Computed values

1. monoclinic rubidium titanium oxide (Rb2Ti4O9) (C2/m): r2SCAN stiffness coefficient c46 -7.3 GPa
2. orthorhombic Sr2CdAsP (Cmc2_1): r²SCAN+rVV10 shifted to the HSE06 gap index of refraction for a-polarized light (589 nm) 3.43, refractive index nb at 589 nm 3.49, refractive index along the c axis at 589 nm 3.38
3. Mo2Co3Ir3 (Pm): r2SCAN log-log slope of magnetic moment versus volume 2.36, modulus of hydrostatic compression 279 GPa
4. double perovskite Ba2YReO6: r2SCAN theoretical electronic band gap Eg with SOC included 0.00 eV
5. rhombohedral intermetallic Pd4InAl3 (R3): r2SCAN stiffness coefficient c15 -4.2 GPa
6. rhombohedral VHSeS (R3m): r²SCAN+rVV10 formation energy from the elements -0.67 eV/atom
7. rhombohedral rubidium sodium aluminum hydride (RbNa2AlH6) (R3): r²SCAN shifted to the HSE06 gap no(589 nm) 1.74, refractive index along the c axis at 589 nm 1.72
8. triclinic C41H35FeNP2 (P1): r²SCAN + spin-orbit coupling spin-splitting energy ΔE (VB) 0.00 meV, magnitude of the conduction-band spin splitting 4 meV
9. hexagonal scandium indium aluminum nitride (Sc4InAlN2) (P-6m2): r2SCAN (remark: metallic, and in good metals electrons carry most of the heat) Pugh ratio (K/G) 1.40, longitudinal acoustic velocity 7.05 km s⁻¹, transverse acoustic velocity 4.27 km s⁻¹, Debye velocity 4.71 km s⁻¹, Debye temperature TD 550 K, amorphous limit of the lattice thermal conductivity 1.3 W/m·K
10. AcNiOsO6 (P312): r²SCAN+U in-plane (ab) electron effective mass 3.1 m_e, electron effective mass along c 3.1 m_e
11. orthorhombic intermetallic LaYRh2 (Amm2): r2SCAN spectral width of the hyperbolic regime 0.00 eV, average interband contribution to Im(ε) in the 800–2500 nm range 41
12. monoclinic gadolinium vanadium oxide (GdVO3) (Pc): r²SCAN+U largest magnetic moment from the spin density integrated over an atomic sphere 6.86 μB
13. orthorhombic intermetallic BaMg2Zn6 (Immm): r2SCAN EFG Vzz (Ba) 3.68 ×10²¹ V/m², asymmetry parameter of the electric field gradient at Ba 0.25, magnitude of e²qQ/h at the Ba site 21.0 MHz, highest pure quadrupole resonance frequency of barium 10.6 MHz, EFG Vzz (Mg) -0.68 ×10²¹ V/m², asymmetry parameter of the electric field gradient at Mg 0.91
14. monoclinic C14H12CoN4O5 (C2/m): r²SCAN+rVV10 μ0M 0.099 T
15. CaBe2Ge2-type GdIr2Si2: r2SCAN ωp 3.83 eV, Fermi velocity vF (rms) 4.83 ×10⁵ m/s, resistivity–mean free path product (ρλ) 17.5 ×10⁻¹⁶ Ω m², lowest plasma frequency ωp 2.11 eV, largest principal value of ωp 4.45 eV, resistivity–mean free path product along the best axis 13.5 ×10⁻¹⁶ Ω m²
16. orthorhombic potassium iron oxide (K5FeO4) (Pbca): r²SCAN+U density of states effective mass for electrons 0.53 m_e, effective density of states at the conduction band edge at 300 K 9.8e+18 cm⁻³, energy separation to the next conduction band of the same spin 0.15 eV, effective mass of a hole (m*h) 41 m_e, density-of-states mass md* for holes 20 m_e, valence-band effective DOS at 300 K 2.3e+21 cm⁻³
17. Ca5Zr3F22 (P21212): r2SCAN Pugh ratio (K/G) 2.22, longitudinal acoustic velocity 6.02 km s⁻¹, transverse acoustic velocity 3.19 km s⁻¹, Debye velocity 3.57 km s⁻¹, Debye temperature TD 462 K, amorphous limit of the lattice thermal conductivity 1.3 W/m·K
18. orthorhombic scandium aluminum boride (Sc3AlB4) (Pmmm): r2SCAN 450 nm reflectance 41 %, 550 nm reflectance 42 %, 633 nm reflectance 42 %, 650 nm reflectance 42 %
19. monoclinic calcium gold germanide (Ca4Au5Ge3) (Cm): r2SCAN ρλ figure of merit along the worst transport axis 95.8 ×10⁻¹⁶ Ω m²
20. monoclinic YSb3Te6 (P2_1/m): r²SCAN+rVV10 formation energy from the elements -0.48 eV/atom
21. monoclinic cesium lead neptunium telluride (CsPbNpTe3) (P2_1/m): r²SCAN+rVV10 valence-band effective DOS at 300 K 8.4e+19 cm⁻³, E(VB) − E(VB−1) in the spin channel of the valence-band maximum 0.00 eV, energy separation between the spin-up and spin-down valence-band maxima 0.91 eV
22. monoclinic cadmium chromium fluoride (CdCrF5) (C2/c): r²SCAN+U density of states effective mass for electrons 2.0 m_e, effective density of states at the conduction band edge at 300 K 6.9e+19 cm⁻³, energy separation to the next conduction band of the same spin 0.72 eV, density-of-states mass md* for holes 25 m_e, valence-band effective DOS at 300 K 3.2e+21 cm⁻³, E(VB) − E(VB−1) in the spin channel of the valence-band maximum 0.10 eV
23. tetragonal intermetallic TiPd12Sn3 (P4/mmm): r2SCAN free-carrier plasma energy without interband screening 2.35 eV, lowest principal unscreened plasma frequency 2.03 eV, localized surface plasmon resonance quality factor −ε1/ε2 at 633 nm 0.14, solar absorptance at zero transmittance 36 %, luminous transmittance T_lum for a 10 nm thin film 14 %, spectral width of the hyperbolic regime 0.00 eV
24. rhombohedral KAcPo2 (R-3m): r²SCAN+rVV10 EFG Vzz (K) -0.35 ×10²¹ V/m², asymmetry parameter of the electric field gradient at K 0.00, magnitude of e²qQ/h at the K site 0.517 MHz, highest pure quadrupole resonance frequency of potassium 0.258 MHz, EFG Vzz (Ac) 2.90 ×10²¹ V/m², asymmetry parameter of the electric field gradient at Ac 0.00
25. tetragonal actinium silver oxide (Ac2AgO4) (I4/mmm): r2SCAN CIE L* 32, a* value 8, b* -6, colour coordinate C* (CIELAB) 10
26. AgPdBr5 (C2/c): r²SCAN+rVV10 ρλ figure of merit along the worst transport axis 419 ×10⁻¹⁶ Ω m²
27. monoclinic intermetallic NiPdAu2Bi6 (P2_1/c): r²SCAN+rVV10 EFG Vzz (Ni) 1.11 ×10²¹ V/m², asymmetry parameter of the electric field gradient at Ni 0.64, magnitude of e²qQ/h at the Ni site 4.33 MHz, highest pure quadrupole resonance frequency of nickel 2.31 MHz, EFG Vzz (Pd) -2.93 ×10²¹ V/m², asymmetry parameter of the electric field gradient at Pd 0.43
28. La6CuAg (I4/mmm): r2SCAN orbital-resolved DOS at EF for La 5d (eV⁻¹ per La atom) 0.92, orbital-resolved DOS at EF for La 4f (eV⁻¹ per La atom) 0.11, orbital-resolved DOS at EF for Cu 3d (eV⁻¹ per Cu atom) 0.091, orbital-resolved DOS at EF for Ag 4d (eV⁻¹ per Ag atom) 0.056
29. Cs2PdAs2 (Cmcm): r²SCAN+rVV10 formation energy from the elements -0.66 eV/atom
30. monoclinic Pb6Sb2AsI3 (C2/m): r²SCAN+rVV10 magnitude of e²qQ/h at the As site 15.6 MHz, highest pure quadrupole resonance frequency of arsenic 7.81 MHz
31. tetragonal intermetallic MoNi12Zn3 (P4/mmm): r2SCAN average Bader charge of Mo 0.80 e, average Bader charge of Ni -0.14 e, average Bader charge of Zn 0.31 e
32. orthorhombic intermetallic Y3Pd3Al8 (Immm): r2SCAN ρλ figure of merit along the worst transport axis 30.6 ×10⁻¹⁶ Ω m²